Calculated properties

crystal & system & functional & remark & oxygen K-edge XAS onset (0.25 Mb cross-section threshold) [eV] & centroid energy of the O K-edge absorption spectrum between 528 and 548 eV [eV] & O K-edge NEXAFS peak position (1st of 2) [eV] & energy of the 2nd of 2 peaks in the O K-edge XANES [eV] \\
\hline
a-InGaZnO (In:Ga:Zn = 4:1:1) & O atom (neighbours Zn at 2.02 Å (which has 4 O), In at 2.16 Å (5 O), In at 2.16 Å (6 O), In at 2.39 Å (7 O)), sample 6, generated by quenching, no defect introduced, smeared by 1 eV, energy axis anchored to the peak position measured for ZnO & LAK with a full core hole on r2SCAN geometries & such values missed their lab check; a learned potential made the glass & 531.56 & 537.99 & 533.7 & 537.3 \\